Calculated properties

* monoclinic SiPN3 (P21), element: P: an NMR calculation (GIPAW in PBEsol) maximum ³¹P shielding span 203 ppm